Relaxed structures from a DFT study of the reaction O-H* + Ta(NMe2)5 → O-Ta(NMe2)4* + HNMe2 (first ligand exchange) on chlorinated α-Al2O3(0001), with 5.1 terminal Cl and 5.1 bridging OH per nm²

They can include metastable forms and reference structures, such as a clean host or a free molecule. Learned potentials proposed many of the starting structures, and made any amorphous part.

A slab (Al56C10Cl14H44N5O84Ta), relaxed in r2SCAN+rVV10 with the first 49 atoms held:
214
Lattice="12.5758 0 0 -6.2879 10.891 0 0 0 32.5" pbc="T T F"
Cl 7.958 1.451 6
Cl 3.473 2.996 6
Cl -1.035 4.543 6
Cl 7.07 6.114 6
Cl 2.557 7.667 6
Cl -1.926 9.218 6
Cl 6.163 10.778 6.001
H 1.761 1.189 7.833
H 9.84 2.75 7.829
H 5.354 4.301 7.833
H 0.86 5.86 7.831
H -3.632 7.416 7.831
H 4.453 8.972 7.831
H -0.038 10.528 7.832
Al 7.937 1.525 8.087
Al 3.446 3.079 8.087
Al -1.046 4.635 8.087
Al 7.04 6.192 8.087
Al 2.547 7.748 8.087
Al -1.944 9.303 8.087
Al 6.141 10.86 8.087
O 1.212 1.088 8.631
O 9.296 2.645 8.631
O 4.805 4.2 8.631
O 0.312 5.756 8.629
O -4.177 7.312 8.631
O 3.905 8.868 8.629
O -0.585 10.424 8.63
O 10.987 0.624 8.8
O 3.785 1.535 8.829
O 6.496 2.179 8.801
O -0.706 3.09 8.828
O 2.005 3.735 8.8
O 7.377 4.646 8.828
O -2.487 5.291 8.801
O 2.886 6.202 8.827
O 5.598 6.847 8.8
O -1.605 7.758 8.828
O 1.106 8.403 8.801
O 6.479 9.314 8.828
O -3.385 9.959 8.801
O 1.988 10.87 8.827
Al 5.338 1.126 9.641
Al 0.847 2.682 9.64
Al 8.931 4.238 9.641
Al 4.44 5.794 9.639
Al -0.051 7.349 9.64
Al -4.543 8.906 9.641
Al 3.542 10.462 9.64
Al 2.735 0.52 9.986
Al 10.819 2.076 9.986
Al 6.328 3.632 9.987
Al 1.836 5.188 9.985
Al -2.655 6.744 9.986
Al 5.43 8.3 9.986
Al 0.938 9.856 9.986
O 4.308 0.078 10.879
O 6.747 0.546 10.912
O 9.609 0.964 10.923
O -0.184 1.634 10.88
O 2.255 2.102 10.912
O 5.119 2.52 10.923
O 7.901 3.19 10.88
O 10.339 3.658 10.913
O 0.627 4.076 10.923
O 3.41 4.746 10.878
O 5.849 5.214 10.912
O 8.712 5.632 10.923
O -1.082 6.302 10.879
O 1.356 6.769 10.911
O 4.22 7.188 10.921
O 7.003 7.858 10.879
O -3.135 8.326 10.913
O -0.271 8.743 10.923
O 2.511 9.414 10.879
O 4.95 9.881 10.912
O -4.763 10.299 10.924
Al 12.562 0.003 11.737
Al 8.071 1.559 11.737
Al 3.58 3.115 11.735
Al -0.912 4.671 11.737
Al 7.173 6.227 11.737
Al 2.681 7.782 11.735
Al -1.81 9.339 11.736
Al 5.408 1.03 12.245
Al 0.915 2.585 12.244
Al 9.001 4.141 12.246
Al 4.51 5.697 12.243
Al 0.018 7.253 12.244
Al -4.473 8.809 12.245
Al 3.611 10.365 12.245
O 8.36 0.068 13.06
O 11.224 0.487 13.07
O 1.087 0.954 13.103
O 3.868 1.624 13.057
O 6.733 2.044 13.069
O 9.172 2.51 13.105
O -0.623 3.179 13.059
O 2.241 3.599 13.068
O 4.68 4.067 13.101
O 7.462 4.736 13.059
O -2.25 5.155 13.07
O 0.188 5.621 13.102
O 2.971 6.292 13.054
O 5.835 6.711 13.069
O 8.274 7.179 13.104
O -1.522 7.847 13.058
O 1.344 8.268 13.067
O 3.783 8.734 13.102
O 6.564 9.403 13.059
O -3.149 9.823 13.071
O -0.71 10.291 13.103
Al 2.659 0.513 14
Al 10.744 2.067 14.004
Al 6.252 3.625 14
Al 1.762 5.179 13.997
Al -2.73 6.736 14.002
Al 5.355 8.292 14.001
Al 0.863 9.848 14.002
Al 8.14 1.463 14.338
Al 3.648 3.02 14.334
Al -0.843 4.574 14.337
Al 7.242 6.131 14.337
Al 2.753 7.686 14.332
Al -1.742 9.244 14.336
Al -6.233 10.798 14.336
O 5.2 2.607 15.15
O -0.19 8.83 15.15
O 6.982 0.412 15.184
O 9.692 1.048 15.158
O 2.492 1.968 15.181
O -2 3.524 15.184
O 0.711 4.161 15.155
O 6.084 5.08 15.182
O 8.794 5.718 15.155
O 1.596 6.633 15.172
O 4.303 7.273 15.153
O -2.897 8.191 15.185
O 5.186 9.747 15.183
O -4.68 10.385 15.156
O -0.311 1.499 15.355
O 7.774 3.055 15.358
O 3.283 4.611 15.356
O -1.207 6.166 15.359
O 6.876 7.722 15.358
O 2.384 9.274 15.358
O -2.106 10.835 15.36
Al 5.54 1.067 15.897
Al 1.049 2.617 15.897
Al 9.133 4.175 15.9
Al 4.642 5.731 15.899
Al 0.156 7.287 15.887
Al -4.34 8.842 15.899
Al 3.742 10.395 15.9
H 11.724 1.39 16.157
H 7.231 2.947 16.159
H 2.736 4.506 16.154
H -1.745 6.056 16.162
H 6.332 7.614 16.158
H 1.848 9.156 16.162
H -2.653 10.729 16.158
Cl 5.526 1.188 17.982
Cl 1.032 2.682 17.985
Cl 9.116 4.261 17.988
Cl 4.627 5.821 17.986
Cl 0.193 7.383 17.968
Cl -4.352 8.924 17.988
Cl 3.725 10.464 17.989
H -1.472 9.258 19.342
H -0.664 4.946 19.481
H 0.86 9.866 19.477
H 1.996 7.035 20.097
H -1.714 6.164 20.228
C -1.089 5.293 20.435
C -1.517 9.239 20.439
C 0.796 9.833 20.573
H 1.202 4.027 20.737
H 3.554 7.625 20.703
H -2.278 8.52 20.739
H -1.748 4.488 20.798
H -1.835 10.239 20.769
H 3.136 5.913 20.855
C 2.723 6.932 20.903
H 0.561 10.851 20.915
N -0.224 8.89 21.001
H 1.773 9.552 20.964
N -0.035 5.615 21.372
C 0.765 4.446 21.656
H 0.165 3.643 22.114
N 2.12 7.212 22.195
H 1.578 4.689 22.341
Ta 0.092 7.419 22.3
H 9.13 5.73 22.663
H -1.873 4.949 22.93
N -1.81 7.043 22.94
H -3.568 8.206 22.991
H 3.932 7.754 23.141
C -2.493 5.798 23.21
H 3.56 6.03 23.188
C 3.106 7.033 23.237
H -2.072 9.101 23.318
H 1.619 9.766 23.334
C -2.583 8.15 23.477
N 0.421 8.231 24.127
H 2.654 7.152 24.219
H -2.738 5.704 24.279
C 1.254 9.403 24.295
H -2.761 8.039 24.557
H 0.685 10.215 24.772
H 2.131 9.208 24.931
H -0.679 6.867 25.275
C 0 7.71 25.406
H 0.856 7.365 26.008
H -0.514 8.479 26.002

A slab (Al56C10Cl14H44N5O84Ta), relaxed in r2SCAN+rVV10 with the first 49 atoms held:
214
Lattice="12.5758 0 0 -6.2879 10.891 0 0 0 32.5" pbc="T T F"
Cl 7.958 1.451 6
Cl 3.473 2.996 6
Cl -1.035 4.543 6
Cl 7.07 6.114 6
Cl 2.557 7.667 6
Cl -1.926 9.218 6
Cl 6.163 10.778 6.001
H 1.761 1.189 7.833
H 9.84 2.75 7.829
H 5.354 4.301 7.833
H 0.86 5.86 7.831
H -3.632 7.416 7.831
H 4.453 8.972 7.831
H -0.038 10.528 7.832
Al 7.937 1.525 8.087
Al 3.446 3.079 8.087
Al -1.046 4.635 8.087
Al 7.04 6.192 8.087
Al 2.547 7.748 8.087
Al -1.944 9.303 8.087
Al 6.141 10.86 8.087
O 1.212 1.088 8.631
O 9.296 2.645 8.631
O 4.805 4.2 8.631
O 0.312 5.756 8.629
O -4.177 7.312 8.631
O 3.905 8.868 8.629
O -0.585 10.424 8.63
O 10.987 0.624 8.8
O 3.785 1.535 8.829
O 6.496 2.179 8.801
O -0.706 3.09 8.828
O 2.005 3.735 8.8
O 7.377 4.646 8.828
O -2.487 5.291 8.801
O 2.886 6.202 8.827
O 5.598 6.847 8.8
O -1.605 7.758 8.828
O 1.106 8.403 8.801
O 6.479 9.314 8.828
O -3.385 9.959 8.801
O 1.988 10.87 8.827
Al 5.338 1.126 9.641
Al 0.847 2.682 9.64
Al 8.931 4.238 9.641
Al 4.44 5.794 9.639
Al -0.051 7.349 9.64
Al -4.543 8.906 9.641
Al 3.542 10.462 9.64
Al 2.734 0.52 9.986
Al 10.819 2.077 9.986
Al 6.328 3.631 9.986
Al 1.836 5.188 9.985
Al -2.655 6.744 9.986
Al 5.429 8.3 9.985
Al 0.938 9.855 9.986
O 4.308 0.078 10.879
O 6.747 0.546 10.913
O 9.61 0.964 10.923
O -0.184 1.634 10.879
O 2.255 2.102 10.911
O 5.119 2.519 10.923
O 7.902 3.19 10.879
O 10.34 3.659 10.915
O 0.627 4.076 10.923
O 3.41 4.745 10.877
O 5.848 5.213 10.91
O 8.712 5.632 10.923
O -1.082 6.302 10.881
O 1.356 6.769 10.912
O 4.22 7.188 10.92
O 7.003 7.858 10.878
O -3.134 8.326 10.913
O -0.272 8.743 10.925
O 2.512 9.414 10.879
O 4.95 9.881 10.912
O -4.763 10.299 10.923
Al 12.562 0.003 11.736
Al 8.072 1.559 11.737
Al 3.579 3.115 11.735
Al -0.911 4.672 11.74
Al 7.172 6.226 11.733
Al 2.681 7.782 11.735
Al -1.81 9.34 11.737
Al 5.408 1.029 12.244
Al 0.915 2.586 12.244
Al 9.003 4.142 12.246
Al 4.51 5.696 12.241
Al 0.017 7.255 12.247
Al -4.474 8.809 12.243
Al 3.611 10.364 12.246
O 8.36 0.067 13.061
O 11.224 0.489 13.069
O 1.086 0.956 13.102
O 3.868 1.624 13.056
O 6.734 2.043 13.07
O 9.173 2.511 13.105
O -0.623 3.181 13.06
O 2.241 3.599 13.067
O 4.681 4.065 13.1
O 7.463 4.734 13.055
O -2.249 5.158 13.076
O 0.187 5.623 13.104
O 2.972 6.291 13.052
O 5.835 6.709 13.062
O 8.275 7.178 13.101
O -1.525 7.846 13.063
O 1.344 8.269 13.069
O 3.784 8.732 13.103
O 6.563 9.404 13.057
O -3.15 9.822 13.07
O -0.711 10.29 13.103
Al 2.658 0.514 13.996
Al 10.745 2.07 14.003
Al 6.253 3.623 13.997
Al 1.763 5.178 13.997
Al -2.733 6.739 14.005
Al 5.357 8.288 14.001
Al 0.862 9.847 14.005
Al 8.142 1.463 14.339
Al 3.649 3.019 14.334
Al -0.841 4.579 14.342
Al 7.242 6.128 14.328
Al 2.754 7.686 14.334
Al -1.746 9.245 14.338
Al -6.234 10.799 14.335
O -0.196 8.83 15.148
O 6.983 0.412 15.184
O 9.693 1.048 15.156
O 2.492 1.967 15.18
O 5.202 2.605 15.152
O -1.999 3.526 15.185
O 0.712 4.16 15.155
O 6.087 5.076 15.174
O 8.794 5.72 15.154
O 1.595 6.63 15.167
O 4.303 7.268 15.154
O -2.904 8.196 15.194
O 5.186 9.746 15.18
O -4.679 10.388 15.153
O 6.866 7.718 15.331
O -0.309 1.499 15.36
O 7.778 3.055 15.363
O 3.284 4.608 15.351
O -1.195 6.17 15.389
O 2.386 9.27 15.367
O -2.107 10.838 15.356
Al 5.542 1.064 15.899
Al 1.051 2.618 15.899
Al 9.135 4.178 15.901
Al 4.646 5.724 15.893
Al 0.171 7.298 15.897
Al -4.361 8.84 15.891
Al 3.745 10.395 15.9
H 6.339 7.612 16.143
H -2.663 10.742 16.149
H 11.724 1.385 16.161
H 7.228 2.948 16.159
H 2.745 4.5 16.154
H -1.749 6.053 16.181
H 1.862 9.138 16.18
Cl 5.527 1.16 17.987
Cl 1.054 2.703 17.988
Cl 9.154 4.289 17.987
Cl 4.649 5.76 17.979
Cl 0.358 7.501 17.967
Cl -4.546 8.877 17.97
Cl 3.754 10.493 17.987
H -2.087 8.612 19.321
H -0.438 4.917 19.655
H -0.839 9.697 19.946
H -1.562 6.248 19.98
H 1.999 6.247 20.046
H 3.295 7.454 20.004
C -1.758 9.174 20.208
H 1.349 10.89 20.255
C -1.023 5.422 20.44
H -2.54 9.922 20.414
C 2.766 6.734 20.65
H 2.43 9.553 20.678
H -1.757 4.687 20.805
H 3.508 5.975 20.944
H -3.302 7.166 20.945
C 1.788 10.326 21.094
H 1.229 4.316 21.238
N -1.548 8.306 21.34
N -0.17 5.893 21.508
H 5.732 0.488 21.58
H 8.701 0.145 21.657
N 2.186 7.373 21.804
C -2.794 7.701 21.763
N 0.758 9.744 21.926
C 0.612 4.78 22.022
H -3.494 8.47 22.124
H 3.873 8.63 22.127
Ta 0.232 7.785 22.166
H -0.049 3.995 22.417
C -0.13 10.789 22.406
H -2.629 6.986 22.571
C 3.222 7.918 22.658
H 1.276 5.105 22.824
H 3.868 7.114 23.04
H -0.956 10.369 22.98
H 6.704 0.601 23.052
H 2.792 8.442 23.513
H -1.06 5.791 24.041
N -0.051 7.633 24.123
H 0.899 9.446 24.607
C -0.748 6.536 24.771
C 0.401 8.61 25.098
H -1.64 6.896 25.303
H -0.101 6.044 25.511
H -0.444 9.006 25.678
H 1.105 8.158 25.81

A slab (Al56C10Cl14H44N5O84Ta), relaxed in r2SCAN+rVV10 with the first 49 atoms held:
214
Lattice="12.5758 0 0 -6.2879 10.891 0 0 0 32.5" pbc="T T F"
Cl 7.958 1.451 6
Cl 3.473 2.996 6
Cl -1.035 4.543 6
Cl 7.07 6.114 6
Cl 2.557 7.667 6
Cl -1.926 9.218 6
Cl 6.163 10.778 6.001
H 1.761 1.189 7.833
H 9.84 2.75 7.829
H 5.354 4.301 7.833
H 0.86 5.86 7.831
H -3.632 7.416 7.831
H 4.453 8.972 7.831
H -0.038 10.528 7.832
Al 7.937 1.525 8.087
Al 3.446 3.079 8.087
Al -1.046 4.635 8.087
Al 7.04 6.192 8.087
Al 2.547 7.748 8.087
Al -1.944 9.303 8.087
Al 6.141 10.86 8.087
O 1.212 1.088 8.631
O 9.296 2.645 8.631
O 4.805 4.2 8.631
O 0.312 5.756 8.629
O -4.177 7.312 8.631
O 3.905 8.868 8.629
O -0.585 10.424 8.63
O 10.987 0.624 8.8
O 3.785 1.535 8.829
O 6.496 2.179 8.801
O -0.706 3.09 8.828
O 2.005 3.735 8.8
O 7.377 4.646 8.828
O -2.487 5.291 8.801
O 2.886 6.202 8.827
O 5.598 6.847 8.8
O -1.605 7.758 8.828
O 1.106 8.403 8.801
O 6.479 9.314 8.828
O -3.385 9.959 8.801
O 1.988 10.87 8.827
Al 5.338 1.126 9.641
Al 0.847 2.682 9.64
Al 8.931 4.238 9.641
Al 4.44 5.794 9.639
Al -0.051 7.349 9.64
Al -4.543 8.906 9.641
Al 3.542 10.462 9.64
Al 2.735 0.52 9.987
Al 10.819 2.076 9.985
Al 6.328 3.632 9.987
Al 1.836 5.188 9.985
Al -2.655 6.744 9.986
Al 5.43 8.299 9.986
Al 0.938 9.855 9.986
O 4.308 0.078 10.881
O 6.746 0.545 10.912
O 9.61 0.964 10.922
O -0.184 1.634 10.879
O 2.255 2.102 10.912
O 5.119 2.52 10.923
O 7.901 3.19 10.879
O 10.339 3.658 10.912
O 0.627 4.076 10.923
O 3.409 4.746 10.878
O 5.848 5.214 10.912
O 8.711 5.632 10.923
O -1.082 6.302 10.88
O 1.357 6.769 10.912
O 4.22 7.188 10.922
O 7.003 7.858 10.88
O -3.134 8.326 10.915
O -0.271 8.743 10.925
O 2.512 9.413 10.878
O 4.95 9.881 10.912
O -4.762 10.299 10.925
Al 12.563 0.003 11.736
Al 8.071 1.559 11.736
Al 3.58 3.116 11.734
Al -0.912 4.671 11.735
Al 7.173 6.227 11.737
Al 2.681 7.782 11.736
Al -1.809 9.339 11.74
Al 5.408 1.03 12.246
Al 0.916 2.585 12.243
Al 9.001 4.141 12.245
Al 4.51 5.698 12.243
Al 0.017 7.253 12.245
Al -4.472 8.809 12.246
Al 3.612 10.364 12.244
O 8.362 0.067 13.055
O 11.225 0.487 13.069
O 1.087 0.955 13.103
O 3.866 1.623 13.055
O 6.734 2.044 13.067
O 9.173 2.51 13.102
O -0.623 3.179 13.057
O 2.24 3.6 13.068
O 4.679 4.068 13.098
O 7.461 4.735 13.059
O -2.25 5.155 13.068
O 0.189 5.621 13.101
O 2.97 6.292 13.057
O 5.835 6.712 13.07
O 8.275 7.179 13.105
O -1.52 7.849 13.062
O 1.343 8.267 13.069
O 3.783 8.734 13.104
O 6.564 9.403 13.06
O -3.147 9.824 13.075
O -0.71 10.289 13.106
Al 2.658 0.514 13.999
Al 10.744 2.067 14
Al 6.251 3.625 14
Al 1.761 5.181 13.999
Al -2.729 6.736 14.004
Al 5.355 8.292 14.001
Al 0.865 9.847 13.999
Al 8.142 1.463 14.335
Al 3.645 3.021 14.33
Al -0.844 4.573 14.333
Al 7.242 6.131 14.337
Al 2.751 7.686 14.336
Al -1.738 9.245 14.344
Al -6.232 10.798 14.336
O 5.195 2.608 15.137
O 6.985 0.407 15.173
O 9.694 1.048 15.154
O 2.491 1.969 15.18
O -2 3.522 15.18
O 0.708 4.162 15.154
O 6.084 5.08 15.181
O 8.793 5.716 15.154
O 1.595 6.634 15.18
O 4.303 7.273 15.157
O -2.897 8.192 15.186
O -0.185 8.826 15.16
O 5.187 9.746 15.184
O -4.678 10.387 15.156
O -1.213 6.164 15.348
O -0.31 1.498 15.356
O 7.774 3.048 15.364
O 3.281 4.611 15.355
O 6.877 7.723 15.358
O 2.387 9.277 15.358
O -2.095 10.836 15.381
Al 5.554 1.077 15.892
Al 1.048 2.618 15.896
Al 9.133 4.173 15.897
Al 4.642 5.729 15.897
Al 0.15 7.277 15.896
Al -4.34 8.844 15.9
Al 3.745 10.398 15.9
H 11.722 1.391 16.157
H 7.247 2.918 16.175
H 2.734 4.504 16.153
H -1.747 6.052 16.155
H 6.332 7.616 16.157
H 1.836 9.175 16.153
H -2.65 10.73 16.172
Cl 5.683 1.294 17.962
Cl 1.032 2.693 17.985
Cl 9.14 4.265 17.984
Cl 4.626 5.805 17.987
Cl 0.119 7.299 17.983
Cl -4.352 8.935 17.988
Cl 3.731 10.484 17.989
H -1.477 9.847 19.222
H 0.879 9.898 19.504
H 3.734 3.083 19.593
H 8.334 1.571 19.982
H 6.96 2.679 20.142
H 3.319 1.508 20.287
C -1.599 9.785 20.313
C 3.519 2.552 20.529
H -1.617 8.712 20.56
C 0.735 9.855 20.594
H -2.566 10.209 20.577
C 7.839 2.289 20.656
H 8.543 3.12 20.811
H 5.186 4.608 20.845
H 0.747 8.789 20.868
H 2.601 2.987 20.952
N -0.514 10.484 20.978
H 1.585 10.338 21.069
N 4.627 2.67 21.455
C 4.929 4.055 21.759
N 7.475 1.689 21.927
H 9.324 0.671 22.06
H 4.066 4.557 22.218
Ta 5.543 1.136 22.298
H 5.771 4.128 22.447
C 8.672 1.33 22.655
H -3.491 9.221 22.679
H -1.731 9.025 22.819
H 9.274 2.217 22.904
N 3.895 0.118 22.95
H 1.843 0.563 23.162
C -2.585 9.596 23.181
H 2.938 1.94 23.403
H 8.422 0.812 23.58
C 2.817 0.869 23.572
H 7.169 3.226 23.868
N 5.98 1.526 24.25
H -2.712 9.376 24.252
H 2.777 0.703 24.658
C 6.799 2.637 24.706
H -1.308 10.782 25.12
H 7.669 2.293 25.286
C 5.608 0.73 25.405
H 6.216 3.294 25.366
H 6.499 0.331 25.914
H 5.067 1.336 26.146

A slab (Al56C8Cl14H37N4O84Ta), relaxed in r2SCAN+rVV10 with the first 49 atoms held:
204
Lattice="12.5758 0 0 -6.2879 10.891 0 0 0 32.5" pbc="T T F"
Cl 7.958 1.451 6
Cl 3.473 2.996 6
Cl -1.035 4.543 6
Cl 7.07 6.114 6
Cl 2.557 7.667 6
Cl -1.926 9.218 6
Cl 6.163 10.778 6.001
H 1.761 1.189 7.833
H 9.84 2.75 7.829
H 5.354 4.301 7.833
H 0.86 5.86 7.831
H -3.632 7.416 7.831
H 4.453 8.972 7.831
H -0.038 10.528 7.832
Al 7.937 1.525 8.087
Al 3.446 3.079 8.087
Al -1.046 4.635 8.087
Al 7.04 6.192 8.087
Al 2.547 7.748 8.087
Al -1.944 9.303 8.087
Al 6.141 10.86 8.087
O 1.212 1.088 8.631
O 9.296 2.645 8.631
O 4.805 4.2 8.631
O 0.312 5.756 8.629
O -4.177 7.312 8.631
O 3.905 8.868 8.629
O -0.585 10.424 8.63
O 10.987 0.624 8.8
O 3.785 1.535 8.829
O 6.496 2.179 8.801
O -0.706 3.09 8.828
O 2.005 3.735 8.8
O 7.377 4.646 8.828
O -2.487 5.291 8.801
O 2.886 6.202 8.827
O 5.598 6.847 8.8
O -1.605 7.758 8.828
O 1.106 8.403 8.801
O 6.479 9.314 8.828
O -3.385 9.959 8.801
O 1.988 10.87 8.827
Al 5.338 1.126 9.641
Al 0.847 2.682 9.64
Al 8.931 4.238 9.641
Al 4.44 5.794 9.639
Al -0.051 7.349 9.64
Al -4.543 8.906 9.641
Al 3.542 10.462 9.64
Al 2.737 0.522 9.986
Al 10.82 2.074 9.985
Al 6.327 3.63 9.984
Al 1.839 5.188 9.99
Al -2.654 6.745 9.984
Al 5.423 8.302 9.98
Al 0.938 9.854 9.991
O 4.313 0.075 10.882
O 6.749 0.541 10.916
O 9.607 0.964 10.92
O -0.182 1.636 10.872
O 2.26 2.107 10.909
O 5.123 2.516 10.915
O 7.905 3.189 10.877
O 10.34 3.663 10.915
O 0.629 4.083 10.932
O 3.406 4.748 10.878
O 5.843 5.214 10.895
O 8.718 5.636 10.92
O -1.078 6.298 10.894
O 1.354 6.764 10.932
O 4.212 7.187 10.922
O 6.998 7.863 10.863
O -3.13 8.326 10.911
O -0.27 8.739 10.932
O 2.506 9.413 10.886
O 4.944 9.88 10.904
O -4.764 10.299 10.918
Al 12.552 0.007 11.733
Al 8.075 1.558 11.738
Al 3.589 3.118 11.735
Al -0.912 4.666 11.731
Al 7.158 6.23 11.704
Al -1.806 9.337 11.742
Al 2.683 7.784 11.752
Al 5.415 1.02 12.246
Al 9.007 4.135 12.245
Al 4.492 5.699 12.245
Al -4.484 8.839 12.223
Al 3.606 10.364 12.248
Al 0.936 2.582 12.25
Al 0.033 7.237 12.275
O 3.879 1.623 13.046
O -0.631 3.161 13.035
O 7.468 4.748 13.023
O 5.82 6.714 13.047
O 6.557 9.411 13.048
O 8.358 0.069 13.076
O 11.217 0.483 13.054
O 1.104 0.943 13.071
O 6.741 2.038 13.06
O 9.189 2.514 13.105
O 2.24 3.601 13.082
O 4.693 4.058 13.064
O -2.228 5.168 13.094
O 2.956 6.292 13.079
O 8.243 7.199 13.051
O -1.51 7.83 13.075
O 1.339 8.265 13.097
O 3.776 8.735 13.105
O -3.133 9.815 13.06
O -0.697 10.279 13.131
O 0.184 5.618 13.2
Al -2.802 6.771 13.896
Al 2.669 0.523 13.978
Al 10.756 2.043 14.032
Al 6.265 3.627 13.969
Al 5.349 8.303 14.002
Al 0.872 9.844 14.038
Al 1.788 5.166 14.117
Al 8.136 1.481 14.34
Al 3.654 3.037 14.324
Al -0.771 4.445 14.313
Al 7.228 6.135 14.288
Al -6.212 10.825 14.33
Al 2.734 7.681 14.35
Al -1.711 9.226 14.366
O 5.214 2.625 15.128
O 6.101 5.074 15.128
O 8.812 5.775 15.096
O -4.648 10.362 15.117
O 6.98 0.427 15.219
O 9.678 1.074 15.165
O -0.314 1.557 15.223
O 2.529 1.958 15.18
O -2.004 3.591 15.227
O 0.706 4.099 15.225
O 4.293 7.291 15.16
O -2.877 8.156 15.157
O -0.18 8.799 15.218
O 5.201 9.771 15.185
O 7.794 3.097 15.289
O 3.33 4.645 15.296
O 1.582 6.647 15.254
O 6.852 7.712 15.282
O 2.409 9.304 15.365
O -2.088 10.825 15.379
Al -4.349 8.802 15.826
Al 5.523 1.102 15.892
Al 9.128 4.277 15.903
Al 4.681 5.74 15.86
Al 3.773 10.439 15.899
H -0.685 1.34 16.102
Al 1.194 2.591 16.135
H 7.262 3.033 16.103
H 6.387 7.56 16.13
H -2.729 10.804 16.11
H 2.887 4.412 16.207
Al 0.262 7.36 16.175
H 1.857 9.164 16.153
O -0.951 6.41 16.969
H -0.798 4.029 17.464
H 3.054 7.993 17.557
Cl 0.764 1.106 17.73
Cl 2.281 3.847 17.751
H 1.175 10.081 17.758
Cl 8.492 4.268 17.921
Cl 5.14 5.982 17.909
N 0.936 7.941 17.858
Cl -4.617 8.672 17.895
Cl 5.405 1.335 17.987
H -0.459 9.509 18.006
Cl 3.767 10.652 17.995
H 2.416 6.491 18.207
C 2.308 7.573 18.234
C 0.585 9.307 18.258
C -0.941 3.735 18.503
H 10.759 3.083 18.576
H -0.079 3.165 18.845
Ta -0.682 6.774 18.943
H 2.545 7.927 19.238
N -1.103 4.909 19.333
H 0.742 9.463 19.332
H -3.117 9.642 19.735
N -2.15 7.766 19.782
H -1.36 9.746 19.816
H 1.542 5.032 20.015
H -3.375 6.051 20.004
H -4.201 7.589 20.222
C -2.221 9.177 20.153
C -3.268 7.053 20.409
N 0.556 6.827 20.53
C -1.342 4.482 20.709
H 10.266 3.971 20.764
C 1.578 5.82 20.767
H 2.589 6.247 20.755
H -0.568 3.775 21.028
H -2.276 9.264 21.246
H -1.351 5.326 21.395
H -0.155 8.594 21.441
H -3.119 6.999 21.496
C 0.616 7.838 21.567
H 1.593 8.346 21.578
H 1.43 5.363 21.754
H 0.486 7.38 22.558
